Q: What does ωB97M-V//ωB97X-D3(BJ) give for the gas-phase dissociation Ti(CF3)(OMe)3⁺ → Ti(CF3)(OMe)2⁺ (rearranged) + OCH3 (remark: not checked against measurements)?
A: The dissociation energy at 0 K is 1.22 eV.

Task: estimate the scalar-relativistic CCSD(T) result for a pair of neutral Na and Ir atoms in vacuum (head-on approach along the lowest potential curve found, at the stated c.m. energy) (remark: not checked against measurements; lacks spin-orbit coupling, which matters here).
Answer: closest-approach distance at 1 eV 1.882 Å, closest-approach distance at 3 eV 1.746 Å, closest-approach distance at 10 eV 1.501 Å, closest-approach distance at 30 eV 1.254 Å and closest-approach distance at 100 eV 0.997 Å

Task: estimate the harmonic transition-state theory on r2SCAN+rVV10//rev-vdW-DF2 result for *N(CH3)2 → *CH3NCH2 + *H on t-MoSi2(112) (tetragonal phase, Si-terminated) (remark: the same calculation in rev-vdW-DF2 missed its lab check on barriers).
Answer: decadic logarithm of the forward rate coefficient in s⁻¹ at 200 °C 0.9, decadic logarithm of the forward rate coefficient in s⁻¹ at 300 °C 2.9, decadic logarithm of the forward rate coefficient in s⁻¹ at 400 °C 4.3 and log10 k_b (s⁻¹ per site, unit coverages) at 300 °C 5.4

Q: What does optB88-vdW//PBE0-D3(BJ) give for the gas-phase reaction W((CH3)3CN)2(N(CH3)2)2 → W((CH3)3CN)2(CH3NCH2) + HN(CH3)2 (remark: the same calculation in ωB97M-V missed its lab check on main-group barriers; the saddle lies below the separated products)?
A: The one-step enthalpy of activation, 298 K is 175.9 kJ mol⁻¹.

Task: estimate the r2SCAN result for a single F-for-O substitution in an amorphous oxide with cation composition In:Ga:Zn = 4:2:3 (replacing O that had bonds to Ga (1.88 Å), Zn (2.05 and 2.06 Å) and In (2.41 Å), n-type limit (E_F at CBM), ½F2 and ½O2 reservoirs) (remark: a learned potential made the glass; not checked against measurements; one site in one model; in a larger cell the conduction band may take its electrons).
Answer: defect formation energy E^f[X^q] for q = -1 1.00 eV

Task: estimate the TASK on r2SCAN+rVV10 geometries result for 2H-MoTe2 (P63/mmc) with P on 2.08% of the Te sites (5.4×10²⁰ cm⁻³) (bulk layered crystal, periodic array of neutral dopants, at the undoped r2SCAN+rVV10 lattice, no spin-orbit coupling) (remark: not checked against measurements; its carriers are neither clearly free nor bound; the valence band edge is ill-defined).
Answer: calculated average energy above E_v of the dopant-induced gap band in the minority-spin channel 0.27 eV, calculated bottom of the in-gap minority-spin impurity band, measured from the valence band maximum 0.21 eV, calculated upper edge of the minority-spin impurity band in the gap, measured from the valence band maximum 0.35 eV, occupied fraction of the minority-spin impurity band in the gap 3 %, P contribution to the minority-spin impurity band in the band gap 16 % and fraction of the minority-spin in-gap impurity band localized on the nearest neighbors of P 21 %

Task: estimate the r2SCAN+rVV10 result for pyridine adsorbed on bare β-Mo2N(001) (intact molecule, surface coverage 0.69 nm^-2) (remark: the surface is metastable, as it has a lower form).
Answer: net atoms-in-molecules (Bader) charge on the adsorbate -1.09 e and Φ(with adsorbate) − Φ(without adsorbate) -0.08 eV

Task: estimate the r2SCAN result for Zn at the coincidence-site-lattice interface Ru(0001)/bcc Ta(110) (substituting on the most compressed Ru site, one solute atom per 0.76 nm², matched at 6:5 surface cells, rotated by 19.5°, Ta strained by 0.2% and -1.8%) (remark: not checked against measurements; an idealized interface, with no sites tried inside the Ta).
Answer: energy of the segregated solute minus that of the solute on a substitutional site in bulk Ru -0.09 eV

Task: estimate the harmonic transition-state theory on RPBE//rev-vdW-DF2 result for Ti(NH)F3* → TiF3* + NH* on N/Ti-terminated TiN(100).
Answer: decadic logarithm of the forward rate coefficient in s⁻¹ at 200 °C -12.6, decadic logarithm of the forward rate coefficient in s⁻¹ at 300 °C -8.0, decadic logarithm of the forward rate coefficient in s⁻¹ at 400 °C -4.7 and log10 k_b (s⁻¹ per site, unit coverages) at 300 °C 6.1

Q: What does ωB97M-V//ωB97X-D3(BJ) give for the gas-phase dissociative ionization e⁻ + SiMe2(nPr) → SiMe(nPr) + CH3⁺ + 2 e⁻ (remark: not checked against measurements)?
A: The thermochemical onset at 0 K is 12.30 eV.

Q: What does ωB97M-V//PBE0-D3(BJ) give for the gas-phase reaction SnCl4 + HF → SnFCl3 + HCl (remark: not checked against measurements; the barrier from the reactants' complex may be much higher)?
A: The apparent enthalpy barrier of the single step at 298 K, relative to infinitely separated reactants is 58.7 kJ mol⁻¹, the apparent Gibbs free energy barrier of the single step at 298 K and 1 bar, relative to infinitely separated reactants is 97 kJ mol⁻¹, the apparent Gibbs free energy barrier of the single step at 500 K and 1 bar, relative to infinitely separated reactants is 124 kJ mol⁻¹ and the apparent Gibbs free energy barrier of the single step at 700 K and 1 bar, relative to infinitely separated reactants is 151 kJ mol⁻¹.

Task: estimate the HSE06 on r2SCAN geometries result for an In atom (bonded to 6 O at 2.03 to 2.52 Å) in amorphous multicomponent oxide with In, Ga and Zn cations in a mole ratio of 3:1:2 (pristine, quenched model 3) (remark: such values missed their lab check, which had only other elements; a learned potential made the glass).
Answer: quadrupole coupling constant C_Q of ¹¹⁵In -230 MHz

Task: estimate the HSE06 on r2SCAN geometries result for a Ga atom (bonded to 4 O at 1.83 to 1.95 Å) in amorphous InGaO_x (In/Ga = 1/5) (pristine, quenched model 2) (remark: such values missed their lab check; a learned potential made the glass).
Answer: ⁷¹Ga quadrupole coupling constant (C_Q) 22.5 MHz

Q: What does harmonic transition-state theory on rev-vdW-DF2 give for the reaction AlF2* → AlF* + F* on Rh(111) (remark: this method missed its lab check on barriers)?
A: The decadic logarithm of the forward rate coefficient in s⁻¹ at 200 °C is -0.1, the decadic logarithm of the forward rate coefficient in s⁻¹ at 300 °C is 2.1, the decadic logarithm of the forward rate coefficient in s⁻¹ at 400 °C is 3.7 and the log10 k_b (s⁻¹ per site, unit coverages) at 300 °C is 11.4.

Q: What does HSE06-D3(BJ)//r2SCAN+rVV10 with a CCSD(T) cluster correction give for the etch step (*O)2SiF2 + Cl2(g) → (*O)SiClF2 + *OCl (Cl2 breaking the Si-O back bond; once the site has reacted with 1 HF) on amorphous SiO2 with a surface OH concentration of 4.1 × 10¹⁴ cm⁻² (Si center, neighbors before reaction F (1.57 Å), F (1.58 Å), O (1.61 Å) and O (1.61 Å), scission of the 1.61 Å bond, 1.45 nm² cell) (remark: r2SCAN+rVV10 missed its lab check on barriers; a lower path may exist; one patch of a glass that a learned potential made; one site of one small amorphous model; the surface is metastable, as it has a lower form)?
A: The ΔE‡ relative to the adsorbed reactants is 3.46 eV, the E(TS) − E(separated reactants) is 3.13 eV, the E_a (reverse) is 2.09 eV and the E_a,overall (largest value of later-state energy minus earlier-state energy) is 3.46 eV.

Task: estimate the transition-state theory with Eckart tunneling on ωB97M-V//ωB97X-D3(BJ) result for the gas-phase reaction HfCp2Cl2 + HOSiH2OSiH2OH → Hf(OSiH2OSiH2OH)CpCl2 + CpH (path: direct proton transfer from the second OH; second reactant: a molecular model of a pair of neighbouring silanols; surface modeled: silica) (remark: not checked against measurements; part of the path wasn't followed, so the barrier may be higher; a far lower saddle may exist).
Answer: log10 of the ratio of reaction rate to collision rate at 100 °C in the high-pressure limit -13.2, log10 of the ratio of reaction rate to collision rate at 200 °C in the high-pressure limit -12.2, log10 of the ratio of reaction rate to collision rate at 300 °C in the high-pressure limit -11.5 and log10 of the ratio of reaction rate to collision rate at 400 °C in the high-pressure limit -10.9

Task: estimate the r2SCAN-D4/SMD//B3LYP-D4 result for the aqueous cleavage of the Si-Si bond of SiH(NH2)2-SiH3 (a cluster model of silicon-rich nitride) by HF2⁻ (3 additional explicit water molecules, 1 M etchant, associative mechanism) (remark: this method missed its lab check).
Answer: free energy of the H-transfer transition state TS4 relative to the isolated reactants at 25 °C -18.5 kJ mol⁻¹ and relative Gibbs energy of the post-reaction complex (25 °C, separated reactants as zero) -131.0 kJ mol⁻¹

Q: What does CCSD(T)//ωB97X-D3(BJ) give for NCO⁻ formation from gaseous LaCl2(NCO) by electron-induced ion-pair dissociation, leaving LaCl2⁺ (remark: not checked against measurements)?
A: The thermochemical onset at 0 K is 7.62 eV.

Task: estimate the r2SCAN with a full core hole result for an O atom (neighbours Zn at 1.98 Å (which has 4 O), In at 2.10 Å (6 O), In at 2.15 Å (6 O), In at 2.28 Å (6 O)) in amorphous In-Ga-Zn oxide (In:Ga:Zn = 5:1:6) (defect-free, quenched sample 3, 1 eV broadening, energy scale calibrated to ZnO's measured peak) (remark: not checked against measurements; a learned potential made the glass).
Answer: oxygen K-edge photoabsorption cross section at peak 1 of 4 0.87 Mb, oxygen K-edge photoabsorption cross section at peak 2 of 4 0.78 Mb, O K-edge absorption cross section at the 3rd of 4 peaks 0.75 Mb and oxygen K-edge X-ray absorption cross section at peak 4 of 4 0.32 Mb

Q: What does RPBE ΔSCF on r2SCAN+rVV10 geometries give for a C atom (bonded to 3 H and C) of intact adsorbed MeCHO on uncovered (110) face of molybdenum (coverage 0.89 × 10¹⁴ cm⁻²) (remark: not checked against measurements)?
A: The core-level C 1s binding-energy shift (relative to C bonded to 3 H and C in gaseous MeCHO, after adding the adsorbate-free surface's work function) is -2.24 eV.

Q: What does ωB97M-V//ωB97X-D3(BJ) give for the gas-phase electron-impact dissociative ionization e + MnO2 → MnO⁺ + O + 2e (remark: not checked against measurements; unsure, as CCSD(T) disagrees; spin-contaminated)?
A: The thermochemical onset at 0 K is 12.35 eV.

Task: estimate the transition-state theory on HSE06-D3(BJ)//r2SCAN+rVV10 result for the reaction SiH2Cl2(g) → SiHCl2* + H* (dissociative adsorption) at two neighbouring atoms of a step's edge (bare Si and bare Si) on otherwise H-saturated Si(001)(2×1) containing SB steps without rebonding (surface supercell of 4.73 nm²) (remark: r2SCAN+rVV10 missed its lab check on barriers; a spin crossing wasn't calculated).
Answer: lg(r/s⁻¹) per free surface site, gas → TS, 1 Torr, 400 °C 2.7, lg(r/s⁻¹) per free surface site, gas → TS, 1 Torr, 600 °C 2.5, lg(r/s⁻¹) per free surface site, gas → TS, 1 Torr, 800 °C 2.4, lg(r/s⁻¹) per free surface site, gas → TS, 1 Torr, 1000 °C 2.4, log10[k(400 °C)/s⁻¹], starting from the adsorbed state 10.0 and log10[k(600 °C)/s⁻¹], starting from the adsorbed state 10.4

Task: estimate the HSE06 on r2SCAN geometries result for InAs (F-43m) with a substitutional cadmium concentration of 1.1×10²¹ cm⁻³ (6.25% of the indium sublattice) (periodic dopant array, charge state q = 0, cell fixed to the undoped r2SCAN+rVV10 lattice, no SOC) (remark: this method missed its lab check).
Answer: ΔE_BM (pristine host, rigid-band model, equal hole density) 0.592 eV, rigid-band optical mass of the undoped host at the same hole density 0.477 m_0 and unscreened Drude plasma frequency of the pure host with equivalent rigid-band hole doping 1.79 eV

Q: What does ωB97M-V/SMD//B3LYP-D4 with no outer waters give for [MoF5(H2O)] in aqueous solution (octahedral coordination, spin doublet)?
A: The E(HOMO) is -10.287 eV, the lowest unoccupied molecular orbital (LUMO) energy (state may be diffuse) is -2.195 eV, the ΔG_solv (implicit solvent) is -82.9 kJ mol⁻¹ and the dipole magnitude is 8.94 D.